According to PBEsol, SiC: 4H-SiC with 3 C, 1 P and 1 H added, and 1 Si removed, in charge state +1, structure 0aa3bc has a net change in energy since the start of -0.75 eV.
At the PBEsol level, HfO2: polar orthorhombic HfO2 with 1 N added and 3 O removed, in charge state −1, structure 151926 shows a net change in energy since the start of -0.46 eV.
At the PBEsol level, Si: the Si(001) surface with 2 B, 1 Si and 3 H added, structure def60a shows a net change in energy since the start of -2.57 eV.
At the PBEsol level, In2O3: In2O3 with 1 Ga, 1 O and 1 H added, and 1 In removed, in charge state +1, structure 15006e shows a net change in energy since the start of 0.10 eV.
At the PBEsol level, GaAs: GaAs with 1 As, 1 Zn and 1 H added, and 2 Ga removed, in charge state −2, structure 2443e4 shows a net change in energy since the start of -3.29 eV.
According to DFT-r2SCAN, ZrO2: monoclinic ZrO2 with 1 N and 3 H added, and 2 O removed, in charge state +2, structure 6e9b02 has a net change in energy since the start of -4.79 eV.
At the PBEsol level, Al2O3: α-Al2O3 with 1 Hf, 2 O and 1 H added, and 1 Al removed, in charge state +2, structure 98ca46 shows a net change in energy since the start of 0.77 eV.
According to PBEsol, Ge: germanium with 1 F and 1 Ge added, in charge state +1, structure b66b7d has a net change in energy since the start of -0.58 eV.
At the PBEsol level, TiN: the TiN(001) surface with 1 Cl and 2 O added, and 1 N removed, structure 3726cc shows a net change in energy since the start of -0.14 eV.
According to PBEsol, AlN: AlN with 1 C, 1 Si and 2 H added, and 1 Al and 1 N removed, structure 51c46e has a net change in energy since the start of -0.08 eV.
At the DFT-r2SCAN level, MgO: MgO with 2 B and 1 H added, and 2 Mg removed, in charge state +1, structure f6eee2 shows a net change in energy since the start of -0.36 eV.
At the DFT-r2SCAN level, InP: InP with 2 N added, and 2 In and 1 P removed, structure d3e2cf shows a net change in energy since the start of -0.53 eV.
According to PBEsol, MoSe2: monolayer MoSe2 with 1 Mo, 1 Ti and 1 H added, structure c5006e has a net change in energy since the start of 0.53 eV.
According to PBEsol, GaN: GaN with 1 C and 1 O added, and 1 N removed, in charge state +2, structure 222d0b has a net change in energy since the start of -1.31 eV.
At the DFT-r2SCAN level, α-quartz SiO$_2$ with 1 extra O and 1 extra H (charge state +1, configuration 447210) shows a net change in energy since the start of -0.27 eV.
At the DFT-r2SCAN level, Cu: the Cu(111) surface with 2 Cu and 1 Si added, structure 75486d shows a net change in energy since the start of -0.15 eV.
At the PBEsol level, MoS2: monolayer MoS2 with 4 O added, structure 079e97 shows a net change in energy since the start of -5.87 eV.
According to PBEsol, Ru: the Ru(0001) surface with 4 N added, structure ea2a1c has a net change in energy since the start of -2.42 eV.